Simulation summary

Q: What does WC give for InAu2Sb (P-1)?
A: The average DOS within approximately ±0.4 eV of the Fermi level is 0.406 states/eV per atom.